Simulation summary

We ran HSE06+SOC on Zn0.25Mg0.75S0.8125Se0.1875/Ge on Ge(110) and found that its valence band offset of Zn$_{0.25}$Mg$_{0.75}$S$_{0.8125}$Se$_{0.1875}$ with respect to Ge is -2.73 eV, its calculated bandgap of Zn$_{0.25}$Mg$_{0.75}$S$_{0.8125}$Se$_{0.1875}$ is 3.78 eV and its calculated bandgap of Ge is 0.716 eV.

When a film of RuAl(110) on LiYF$_4$(101) is calculated with r²SCAN+rVV10 (remark: this method failed a lab check: a work of adhesion's change between two substrates), the W$_{sep}$ is 0.490 J m⁻², the adhesion work (no more than twice the surface energy of the metal) is 0.489 J m⁻² and the equilibrium contact angle is 145 °.

We ran HSE06+SOC on the In$_x$Al$_{1-x}$As (x = 0.125)/AlAs interface, (001) orientation, at the in-plane lattice constant of GaAs and found that its conduction band offset of AlAs with respect to In$_{0.125}$Al$_{0.875}$As is -0.0369 eV, its valence band offset of In$_{0.125}$Al$_{0.875}$As with respect to AlAs is 0.139 eV, its calculated bandgap of In$_{0.125}$Al$_{0.875}$As is 1.87 eV and its calculated bandgap of AlAs is 1.97 eV.

When W(110) [Im$\bar{3}$m] with a Ta$_2$Se(001) [P4/nmm] overlayer is calculated with r²SCAN+rVV10, the W$_{sep}$ is 1.49 J m⁻², the closest atomic contact across the interface is 2.49 angstrom and the CPD is -1.11 eV.